Calculated properties

SnF$_4$ (001) surface, reaction Sn(SCH3)4* → Sn vacancy + Sn(SCH3)4(g) at a top Sn atom (originally bonded to 6 F), 1.65 nm² cell by r²SCAN+rVV10 (remark: not checked against measurements; a state may be metastable) → etch product desorption energy 3.80 eV
ZrO$_2$($\bar{1}$11) (monoclinic, fluorinated surface, 18.0 F/nm²), reaction Zr(SCH3)3* + F* → Zr vacancy + ZrF(SCH3)3(g) at a top Zr atom (originally bonded to 6 F; already out on the surface, 6.4 Å from its lattice site), in a rebuilt form of the surface, 1.33 nm² cell by ωB97M-V//r²SCAN+rVV10 (remark: not checked against measurements; a state may be metastable; includes a rearrangement of the surface; the surface has many rebuilt forms, and lower ones may exist; the surface is metastable, as it has a lower form) → etch product desorption energy 3.71 eV
CuCl (110) surface, reaction Cu(PEt3)2* + Cl* → Cu vacancy + CuCl(PEt3)2(g) at a top Cu atom (originally bonded to 3 Cl), 1.60 nm² cell by RPBE//r²SCAN+rVV10 (remark: not checked against measurements; the whole slab distorted, so it may not be the real surface) → etch product desorption energy -0.29 eV
fluorinated α-Al$_2$O$_3$(0001), θ(F) = 10.2 nm⁻², reaction Al(THF)2* + 3 F* → Al vacancy + AlF3(THF)2(g) at a top Al atom (originally bonded to 3 F and 3 O), in a rebuilt form of the surface, 1.37 nm² cell by rev-vdW-DF2//r²SCAN+rVV10 (remark: not checked against measurements; a state may be metastable; the surface has many rebuilt forms, and lower ones may exist) → etch product desorption energy 4.23 eV